1. bismuth cluster containing 6 atoms, supported on silver(111), lowest-energy 3D or upright configuration: r2SCAN+rVV10 minimum Bi-Bi interatomic distance in the cluster 2.94 Å, shortest distance to a surface Ag atom 2.97 Å, net atomic charge summed over the cluster, Bader method 0.35 e, net Hirshfeld spin moment of the cluster 0.0 Bohr magnetons, energy to detach the cluster from the support with its shape held frozen (positive if bound) 4.13 eV